Simulation summary

According to PET-OMAD-S (machine-learned potential), Al5As4InP2 (space group P3m1, no. 156) has a shear modulus (Hill average) of 34.92 GPa, a Young's modulus (Hill average) of 89.91 GPa, an elastic constant C11 of 121.1 GPa, an elastic constant C12 of 52.94 GPa, an elastic constant C13 of 36.09 GPa and an elastic constant C33 of 141.7 GPa.

According to PET-OMAD-S (machine-learned potential), Sc3InAl2N6 (space group Amm2) (+1.2% uniaxial strain along [010]) has an energy relative to the unstrained cell of 1.368 meV/atom and a uniaxial stress, positive in tension of 3.301 GPa.